{"compound": "Al/Ta co-substituted Pca2₁ ZrO2 (Al on 3.12% of cation sites, Ta on 3.12% of cation sites)", "system": "no applied stress, one quasirandom Zr30AlTaO64 supercell, single-domain homogeneous reversal, Pbcm-mediated, O crossing from one side of the cation planes to the other", "method": "r2SCAN+rVV10", "average volume per cation in the transition-state structure [Å^3]": 32.76, "calculated band gap (at the transition state) [eV]": 4.10}
{"compound": "AlHI(ads) → AlH(ads) + I(ads) on RhAl(110) with mixed Al/Rh termination", "method": "harmonic transition-state theory on optB88-vdW//rev-vdW-DF2", "remark": "the same calculation in rev-vdW-DF2 missed its lab check on barriers; a bond is so stretched that an adsorbate may be little more than its pieces", "log10 k_fwd (s⁻¹) at 200 °C": 6.6, "log10 k_fwd (s⁻¹) at 300 °C": 7.6, "log10 k_fwd (s⁻¹) at 400 °C": 8.2}
{"compound": "TiN(001)/a-SiO2/TiN(001) MIM structure with 1.7 added oxygen atoms per nm²", "system": "mean line of the regular Ti atoms inside the electrode in a stack", "method": "r2SCAN ΔSCF", "remark": "one small model of the interface", "Ti 2p3/2 binding energy relative to the Fermi level, calibrated to one measured line [eV]": 455.09}
{"compound": "cubic Si", "space_group": "Fd-3m, cubic", "system": "cleavage fracture on a (111) plane decorated with C_Si substitutional defects, C areal density 1.95 nm⁻², i.e. 1 per 4 in-plane primitive cells, uncharged cell, interlayer spacing 2.36 Å at the cut", "method": "r²SCAN", "energy per unit area to pull the two half-crystals rigidly apart by 2.2 Å [J m⁻²]": 3.153, "ideal work of separation (rigid, fully separated) [J m⁻²]": 3.299}
{"compound": "rutile TiO2", "system": "(110) film clamped to the lattice of RuO2, space group Cmm2, the ideal rutile cell's axes a ≤ b, single domain at 0 K and fixed strain", "method": "PBEsol", "remark": "the same calculation in r2SCAN+rVV10 missed its lab check; the cell is polar, so this may be a frozen ferroelectric's response; undoped rutile TiO2 comes out much too soft", "average static dielectric constant": 98.3, "through-thickness static relative permittivity": 144, "static dielectric constant ε0 in the a direction": 112, "static permittivity εb": 112, "static permittivity εc": 71.8}
{"compound": "amorphous indium-gallium oxide (3:1 In:Ga)", "system": "In atom (neighbours O at 2.10, 2.14, 2.16, 2.20, 2.38 and 2.47 Å; nearest metal In at 3.17 Å; 4.55 Å from the defect) at an O vacancy (charge +1; the missing O was bonded to 1 In and 2 Ga; nearest metals Ga at 1.7 Å, In at 2.1 Å, Ga at 2.4 Å, Ga at 2.7 Å and Ga at 3.5 Å)", "method": "HSE06 on r2SCAN geometries", "remark": "a learned potential made the glass; this form is never the stable one in HSE06", "s-projected atomic spin population (PAW sphere) [electrons]": 0.002, "p component of the local spin magnetization in the PAW sphere [electrons]": 0.001, "nd↑ − nd↓ in the atom's PAW sphere [electrons]": 0.001}
{"compound": "MgAl2O4 spinel", "space_group": "Fd-3m, cubic", "system": "point defect C_O", "method": "G0W0@r2SCAN + r2SCAN relaxation energies", "remark": "the host's gap may be too narrow; not converged with the cell's size; not checked against measurements", "(−1/−2) CTL above the VBM [eV]": 6.23}
{"compound": "Ta substituting for Ni at the Σ5 (310)[001] symmetric tilt grain boundary in CsCl-type NiAl", "system": "1.29 solute atoms per nm²", "method": "PBEsol", "remark": "not checked against measurements", "most-stable-site segregation energy, bulk NiAl same-site reference, negative when bound [eV]": -2.02}
{"compound": "amorphous multicomponent oxide with In, Ga and Zn cations in a mole ratio of 5:1:3", "system": "O atom (bonded to 2 In and 1 Zn at 1.98 to 2.12 Å), undefected host, quenched structure no. 4", "method": "HSE06 on r2SCAN geometries", "remark": "such values missed their lab check; a learned potential made the glass", "C_Q (e²qQ/h) of ¹⁷O [MHz]": 5.92}
{"compound": "wurtzite AlN with Ca on 8.33% of the cation sites and Sn on 8.33% of the cation sites", "system": "stress-free, one quasi-random Al40Ca4Sn4N48 cell", "method": "r2SCAN+rVV10", "Al effective coordination number": 3.9, "average first-shell bond length of Al [angstrom]": 1.900, "Ca effective coordination number": 4.0, "average first-shell bond length of Ca [angstrom]": 2.240, "Sn effective coordination number": 4.1, "average first-shell bond length of Sn [angstrom]": 2.059}
{"compound": "amorphous In2O3 (a-In2O3)", "system": "O atom (neighbours In at 2.04 Å (which has 5 O), In at 2.06 Å (6 O), In at 2.09 Å (5 O)), defect-free, melt-quenched sample 2, broadened by 1 eV, energy scale aligned to the experimental peak of ZnO", "method": "LAK with a full core hole on r2SCAN geometries", "remark": "not checked against measurements; a learned potential made the glass", "O K-edge absorption intensity at the top of peak 1 of 2 (as a cross section) [Mb]": 0.97, "oxygen K-edge photoabsorption cross section at peak 2 of 2 [Mb]": 0.88}
{"compound": "3C-SiC", "space_group": "F-43m, cubic", "system": "H_i-V_C complex, 3C polytype, charge 0, spin 1/2, about C2v symmetry, nucleus: Si with 4 C at 1.87 to 1.89 Å, 3.0 Å from the atom with the most spin, mean of 4 alike", "method": "HSE06", "Voronoi spin population of the atom [electrons]": 0.009, "s-projected spin magnetization within the atom's PAW sphere [electrons]": 0.002, "integrated p spin density inside the atomic PAW sphere [electrons]": 0.003, "atomic d spin population ρd (PAW sphere) [electrons]": 0.002}